SnPt5Mg2 (space group Pbam)
functional: DFT-r2SCAN
closest Mg–Pt contact distance: 2.69 Å
closest Pt–Sn contact distance: 2.71 Å